tetragonal La<sub>5</sub>Pd<sub>2</sub>Au (I4/mcm, No. 140) by DFT-r2SCAN → electronic DOS in a window of about ±0.4 eV centered on the Fermi energy 1.072 states/eV per atom
cubic CaYIr<sub>4</sub> (F-43m, No. 216), Lu at the Y position, 1 out of 4 by DFT-HSE06 → electronic DOS in a window of about ±0.4 eV centered on the Fermi energy 0.584 states/eV per atom
trigonal Nb<sub>6</sub>SnS<sub>8</sub> (P-3, No. 147) by DFT-r2SCAN → electronic DOS in a window of about ±0.4 eV centered on the Fermi energy 0.243 states/eV per atom
Ba2AgIn7 (C222), Sn substituting for In (site 1 of 5), 1 in 21 by AM05 → electronic DOS in a window of about ±0.4 eV centered on the Fermi energy 0.373 states/eV per atom
Sc2Pd2Pb (P4/mbm) by DFT-HSE06 → electronic DOS in a window of about ±0.4 eV centered on the Fermi energy 0.384 states/eV per atom
Zr3O2 (R-3c) by BLYP → electronic DOS in a window of about ±0.4 eV centered on the Fermi energy 0.321 states/eV per atom
orthorhombic Rh<sub>2</sub>Si (Pnma, No. 62) by SCAN+rVV10 → electronic DOS in a window of about ±0.4 eV centered on the Fermi energy 0.631 states/eV per atom
hexagonal Y<sub>2</sub>PtSi<sub>3</sub> (P6/mmm, No. 191), Zr at the Y position (next to 12 Si), 1 out of 8 by DFT-PBEsol → electronic DOS in a window of about ±0.4 eV centered on the Fermi energy 0.328 states/eV per atom
monoclinic Pt<sub>6</sub>Ni<sub>5</sub>Al (C2/m, No. 12), Ir at the Pt position (next to 1 Al, 7 Ni and 4 Pt), dopant: Ir, 16.7% by DFT-HSE06 → electronic DOS in a window of about ±0.4 eV centered on the Fermi energy 0.274 states/eV per atom, spin polarization ratio near the Fermi energy -15.69 %, total spin magnetic moment of the cell 7.954 μ_B, largest single-site spin moment (m<sub>max</sub>) 1.437 μ_B
Ir5Al (Cmmm), Pt substituting for Ir (site 1 of 3), 1 in 30 by optB88-vdW → electronic DOS in a window of about ±0.4 eV centered on the Fermi energy 0.872 states/eV per atom
hexagonal W<sub>4</sub>Mo<sub>3</sub>C<sub>7</sub> (P-6m2, No. 187) by DFT-PBEsol → electronic DOS in a window of about ±0.4 eV centered on the Fermi energy 0.192 states/eV per atom, G<sub>Hill</sub> 283.6 GPa, VRH-averaged elastic modulus E 685.9 GPa, second-order elastic constant C<sub>11</sub> 708.8 GPa, second-order elastic constant C<sub>12</sub> 227.2 GPa, second-order elastic constant C<sub>13</sub> 184.1 GPa
trigonal Hf<sub>3</sub>TiSe<sub>5</sub>Te<sub>3</sub> (P3m1, No. 156), Cl at the Se position (site 5 of 5), dopant: Cl, 20% by HSE06+D3(BJ) → electronic DOS in a window of about ±0.4 eV centered on the Fermi energy 0.312 states/eV per atom